r2SCAN predicts that SrOs2Si2 (I4/mmm) has a ΔHf of -0.53 eV atom⁻¹.
r2SCAN predicts that Nd14Cu2P6S7 (Pmmm) has a mean interband contribution to Im ε between 800 and 2500 nm of 19.9, an average 700–1350 nm optical absorption per particle volume for a small spherical nanoparticle in water of 16.0 μm² per μm³ and an average 400–700 nm optical absorption per particle volume for a small spherical nanoparticle in water of 22.1 μm² per μm³.
r2SCAN gives the (110) surface of HgSb2 (Pna21) a surface energy of 0.19 J/m^2.
r2SCAN+U gives Ni3WO6 (R3) a compression modulus of 182 GPa.
r2SCAN+rVV10 gives HfBeSi (I41md) a ΔHf of -0.69 eV atom⁻¹.
HSE06, on the structure from B3LYP predicts that KNaO2 (P63/mmc) has a high-frequency dielectric constant (HSE06) of 2.30.
r2SCAN predicts that Ti3CdO (Pm-3m) has a computed energy band gap of 0.00 eV.
self-consistent phonons (a learned potential corrected by r2SCAN, on DFT's structure as the potential relaxed it when warm) predicts that Ge13Si4 (Fd-3m) (temperature: 300) has a minimum static SCPH frequency in the supercell at 300 K with a machine-learned potential corrected to r2SCAN of 54 cm⁻¹, a static-limit frequency of the lowest-lying mode that doubles the unit cell, from SCPH at 300 K with a machine-learned potential corrected to the r2SCAN level of 54 cm⁻¹, a static SCPH frequency of the lowest zone-center optical mode at 300 K using an r2SCAN-corrected MLIP of 79 cm⁻¹, a SCPH anharmonicity parameter σ at T = 300 K with an interatomic potential corrected to the r2SCAN level of 0.16, a mean atomic volume at 300 K by SCPH with an r²SCAN-corrected machine-learned force field of 25.53 Å³ per atom and a vibrational free energy at 300 K from SCPH with an r2SCAN-corrected potential of -1.9 meV/atom.
r2SCAN gives Nb3MoN4 (P-6m2) (spin-orbit: if heavy) a ρph(300 K) along the best-conducting direction (r2SCAN, SOC-corrected where applicable) of 22.54 μΩ cm, a resistivity along the most resistive direction divided by that along the least resistive (r²SCAN, any spin-orbit correction included) of 1.11, a ρph(77 K) from Ziman's formula (r2SCAN, with any SOC correction) of 1.15 μΩ cm, a phonon-limited TCR at 300 K (r2SCAN, including any SOC correction) of 0.480 % per K, a r2SCAN Drude scattering time τ of electrons at 300 K, including any SOC correction of 13.8 fs and a r2SCAN plasma energy including any spin-orbit correction of 3.83 eV.
r2SCAN gives potassium beta-alumina (KAl11O17) (remark: without LO-TO splitting) a top zone-centre optical mode of 1083 cm⁻¹.
PBEsol gives SrLa3Te4 (Pm-3m) an elastic shear modulus of 27 GPa and an E of 70 GPa.
HSE06 gives Be3Al2Th3O12 (Ia-3d) a computed energy band gap of 4.54 eV.